Calculated properties

Formula & Symmetry & System & Method & Result \\
\hline
tetragonal LaIr$_2$Ga$_2$ & #139 & - & r2SCAN+SOC & density of states within about 0.4 eV of the Fermi level 0.442 states/eV per atom \\
monoclinic Ti$_8$Co$_2$PdSb$_4$ & #5 & Hf$_\text{Ti}$ defect, 1 out of 16 & r2SCAN+SOC & density of states within about 0.4 eV of the Fermi level 0.846 states/eV per atom \\
tetragonal TaNi$_{14}$Zn & #123 & neutral Vac$_\text{Ni}$ defect (site 4 of 5), supercell of 32 atoms & r2SCAN & density of states within about 0.4 eV of the Fermi level 0.974 states/eV per atom; spin polarisation near the Fermi level -63.52 %; net spin moment of the cell 13.27 μB; largest spin moment on one atom 0.914 μB \\
A15 V3Ge & Pm-3n & - & LDA & density of states within about 0.4 eV of the Fermi level 1.315 states/eV per atom \\